clean monoclinic HfO2(-111), ordered monolayer of the carboxylic acid C5H10O2 (R-COOH → RCOO* + H*, R = butyl, H* on a surface anion), surface density 2.29 molecules per nm², 1 in each cell by BEEF-vdW on rev-vdW-DF2 geometries (remark: this kind of calculation missed its lab check; such changes were mostly too negative) => WF shift vs. uncoated substrate (flat-band vacuum-level step) -1.45 eV
α-cristobalite SiO2(101) with 4.9 single silanols per nm², ordered monolayer of the silanetriol C7H10O3Si (O-H* + R-Si(OH)3 → O-Si(OH)2R* + H2O, R = benzyl), 2.45 molecules per nm², 1 per cell by BEEF-vdW on rev-vdW-DF2 geometries (remark: this kind of calculation missed its lab check; such changes were mostly too negative; the silanes aren't cross-linked) => WF shift vs. uncoated substrate (flat-band vacuum-level step) -1.13 eV
(110) face of bare tantalum, ordered monolayer of the phosphonic acid C10H6F17O3P (R-PO(OH)2 → RPO3H* + ½ H2, R = 1H,1H,2H,2H-perfluorodecyl), surface density 2.61 molecules per nm², 1 in each cell by optB88-vdW on rev-vdW-DF2 geometries (remark: this kind of calculation missed its lab check; such changes were mostly too negative; noisy by about 0.05 eV) => work function shift ΔΦ on coating -0.96 eV
(110) face of bare tungsten, ordered monolayer of the carboxylic acid C12H24O3 (R-COOH → RCOO* + ½ H2, R = 11-hydroxyundecyl), surface density 4.72 molecules per nm², 1 in each cell by BEEF-vdW on rev-vdW-DF2 geometries (remark: this kind of calculation missed its lab check; such changes were mostly too negative) => work function shift ΔΦ on coating -1.67 eV
H-terminated Si(100)-(2×1) (one H per dimer atom), ordered monolayer of the alkene C13H27N (Si-H* + R-CH=CH2 → Si-CH2CH2R*, R = 11-aminoundecyl), surface density 3.38 molecules per nm², 2 in each cell by optB88-vdW on rev-vdW-DF2 geometries (remark: this kind of calculation missed its lab check; such changes were mostly too negative) => WF shift vs. uncoated substrate (flat-band vacuum-level step) -1.38 eV
bare Mo(110), ordered monolayer of the phosphonic acid C4H11O3P (R-PO(OH)2 → RPO3H* + ½ H2, R = butyl), 4.77 molecules per nm², 1 per cell by BEEF-vdW on rev-vdW-DF2 geometries (remark: this kind of calculation missed its lab check; such changes were mostly too negative) => work function shift ΔΦ on coating -2.59 eV
bare Ru(0001), ordered monolayer of the alkyne C6H10 (R-C≡CH → RCC* + ½ H2, R = butyl), 4.54 molecules per nm², 2 per cell by r2SCAN+rVV10 on rev-vdW-DF2 geometries (remark: this kind of calculation missed its lab check; such changes were mostly too negative) => work function shift ΔΦ on coating -1.40 eV
pristine anatase TiO2(101), ordered monolayer of the sulfonic acid C6H6O3S (R-SO3H → RSO3* + H*, R = phenyl, H* on a surface anion), surface density 5.17 molecules per nm², 2 in each cell by rev-vdW-DF2 (remark: this kind of calculation missed its lab check; such changes were mostly too negative) => WF shift vs. uncoated substrate (flat-band vacuum-level step) -1.35 eV
(0001) face of bare cobalt, ordered monolayer of the sulfonic acid C18H38O3S (R-SO3H → RSO3* + ½ H2, R = octadecyl), surface density 3.81 molecules per nm², 1 in each cell by r2SCAN+rVV10 on rev-vdW-DF2 geometries (remark: this kind of calculation missed its lab check; such changes were mostly too negative) => work function shift ΔΦ on coating -0.58 eV
hydroxylated α-Al2O3(0001), with 15.3 bridging OH per nm², ordered monolayer of the aminosilane C10H17NSi (O-H* + R-SiMe2(NMe2) → O-SiMe2R* + HNMe2, R = phenyl), 2.04 molecules per nm², 2 per cell by optB88-vdW on rev-vdW-DF2 geometries (remark: this kind of calculation missed its lab check; such changes were mostly too negative) => WF shift vs. uncoated substrate (flat-band vacuum-level step) 0.36 eV
(111) face of bare copper, ordered monolayer of the thiol C6H6S (R-SH → RS* + ½ H2, R = phenyl), surface density 5.21 molecules per nm², 2 in each cell by r2SCAN+rVV10 on rev-vdW-DF2 geometries (remark: this kind of calculation missed its lab check; without the metal adatoms that real thiolates bind; such changes were mostly too negative) => work function shift ΔΦ on coating -1.65 eV
adsorbate-free TiN(100), ordered monolayer of the phosphonic acid C6H7O3P (R-PO(OH)2 → RPO3* + H2, R = phenyl), surface density 3.2 molecules per nm², 2 in each cell by r2SCAN+rVV10 on rev-vdW-DF2 geometries (remark: this kind of calculation missed its lab check; such changes were mostly too negative) => work function shift ΔΦ on coating 0.78 eV